{"formula": "GaAs(110) with one OH on each top Ga and one H on each top As", "case": "etch step *Ga + *AsH + HF(g) + H2O(g) → *Ga-F + *AsH-H + H2O(g) (HF splitting its H-F bond over Ga and AsH, with H2O as the proton's relay), 1.35 nm² cell", "xc": "r²SCAN+rVV10", "remark": "the surface is metastable, as it has a lower form", "length of the new Ga-F bond in the product [Å]": 1.81, "length of the new As-H bond in the product [Å]": 1.50}